Simulation summary

Calculations on the dissociation of adsorbed SiHF into adsorbed SiF and adsorbed H on the Si-terminated (021) surface of C49-TiSi$_{2}$ (indexed with a < c < b) with optB88-vdW//rev-vdW-DF2 (remark: the same calculation in rev-vdW-DF2 missed its lab check) yield an activation barrier from the adsorbed reactant of 0.36 eV.
With r²SCAN on r²SCAN+rVV10 geometries, we obtain for a C atom (in C2H5; bonded to 2 H and C, and to Si of the surface) of reacted GaEt3 (split into C4H10FGa (with F from the slab, with no bond to the surface) and C2H5 (on Si)) on Si(100)-(2×1), with one F on each dimer atom (coverage 0.85 per nm²) (remark: other products may be lower) a Bader charge of C (ground state) of -0.68 e, a Bader charge of C (with the core hole, counting its charge) of -1.39 e and an adsorbate's gain of Bader electrons with the core hole (which overstates the charge transfer) of 0.30.
With PBEsol on rescaled r²SCAN geometries, we obtain for a freestanding [111]-oriented nanowire, 0.42 nm in diameter, of Mo$_{3}$Al (space group Pm-3n) (8 atoms/cell, cell formula Al$_{2}$Mo$_{6}$, 300 K, I ∥ wire axis) (remark: not checked against measurements; partly reconstructed from the ideal cut; functionals differ widely on its moments; its moments gain little, and may vanish with more k-points; very sensitive to the Fermi level) a ballistic conductance (Fermi level shifted by -0.2 eV) of 1.02 G₀, a ballistic conductance (Fermi level shifted by -0.1 eV) of 0.960 G₀, a ballistic conductance (Fermi level shifted by +0.1 eV) of 0.850 G₀ and a ballistic conductance (Fermi level shifted by +0.2 eV) of 1.09 G₀.
Calculations on an In atom (bonded to 6 O; 3.58 Å from the defect) at an O vacancy holding one H (charge +1; as H on metal; the missing O was bonded to 1 In, 2 Ga and 1 Zn; nearest metals Zn at 2.0 Å, Ga at 2.2 Å, In at 2.3 Å, Zn at 3.3 Å and Ga at 3.4 Å) in amorphous InGaZnO4 with r²SCAN (remark: not checked against measurements; a learned potential made the glass; includes a lasting rearrangement of the glass; without the cell's charged background, about 0.2 eV higher per unit of positive charge; with the core hole its sign may differ) yield an initial-state In 1s binding-energy shift (relative to its element's mean in the defect-free film) of 0.15 eV and an initial-state In 1s binding-energy shift (relative to the same atom without the defect) of -0.28 eV.
Calculations on the polar dissociation of an isolated AsO$_{2}$I molecule to AsO$_{2}$⁻ and I⁺ by electron impact with r²SCAN-D4//ωB97X-D3(BJ) (remark: not checked against measurements) yield a thermochemical threshold energy at 0 K of 8.64 eV.
Calculations on a Zn atom (bonded to 3 O; 3.36 Å from the defect) at an O vacancy holding one H (charge +1; as H on metal; the missing O was bonded to 1 In and 3 Zn; nearest metals Zn at 1.6 Å, Zn at 2.3 Å, In at 2.3 Å, Zn at 2.9 Å and Zn at 3.6 Å) in a-InZnO (In:Zn = 1:2) with HSE06 on r²SCAN geometries (remark: such values missed their lab check; a learned potential made the glass; includes a lasting rearrangement of the glass) yield a quadrupole coupling C_Q of ⁶⁷Zn of 48.2 MHz.
Calculations on orthorhombic molybdenum hemicarbide (r2SCAN-relaxed structure, a < c < b) with HSE06 yield a ballistic conductance per area (across the (111) plane) of 0.715 ×10¹⁵ S/m².
Calculations on MeNH2 adsorbed on bare Mo(110) (coverage 0.89 per nm², intact) with vdW-DF2 yield a shortest bond from adsorbate N to surface Mo of 2.39 Å.
With transition-state theory on r²SCAN+rVV10, we obtain for the reaction Hf(NMe2)4 → C8H23HfN4* + H* (by C-H scission; Hf(NMe2)4 = tetrakis(dimethylamido)hafnium) at a full inhibitor layer of butanethiol (bound by BuSH → C4H9S* + ½ H2; 6.1 per nm²) on pristine Cu(111) (cell footprint 1.48 nm², gas pressure set to 10 Pa) (remark: not checked against measurements; a surface atom is drawn up, over an unknown barrier; from a constrained structure, not a true saddle; the final products' energy is unknown; with estimated vibrations) a log10 of the net rate per site in s⁻¹, ignoring competing reactions (150 °C) of -47.0, a log10 of the net rate per site in s⁻¹, ignoring competing reactions (250 °C) of -39.0 and a log10 of the net rate per site in s⁻¹, ignoring competing reactions (350 °C) of -33.6.
With rev-vdW-DF2, we obtain for the reaction cyclo[C(CH2CH3)(O)CHCHCHCH]* → CH3CH2C(O)CHCHCHCH* on Rh(111) a C-C distance in the transition state (breaking bond) of 2.11 Å, a magnitude of the transition state's imaginary frequency (rigid slab) of 433 cm-1, a net Bader charge on the adsorbate in the transition state of -0.47 e and a zero-point correction to the forward barrier of -0.06 eV.
With r²SCAN, we obtain for a Zn atom (bonded to 3 O and 1 H; to 5 O without the defect; 1.67 Å from the defect) at an O vacancy holding one H (charge +1; as H on metal; the missing O was bonded to 1 Ga and 2 Zn; nearest metals Zn at 1.7 Å, Zn at 1.8 Å, Ga at 2.6 Å, Zn at 3.1 Å and Ga at 3.2 Å) in amorphous multicomponent oxide with In, Ga and Zn cations in a mole ratio of 1:1:2 (remark: not checked against measurements; a learned potential made the glass; without the cell's charged background, about 0.2 eV higher per unit of positive charge; with the core hole its sign may differ) an initial-state Zn 1s binding-energy shift (relative to its element's mean in the defect-free film) of 0.15 eV and an initial-state Zn 1s binding-energy shift (relative to the same atom without the defect) of 0.78 eV.
Calculations on Cd$_\text{Ge}$ in germanium (Ge) with r²SCAN (remark: the spin is unsure) yield a unpaired electrons (charge -1) of 1, a unpaired electrons (charge -2) of 0.0 and a local moment on the Cd atom (charge -1, in its PAW sphere) of 0.06 μB.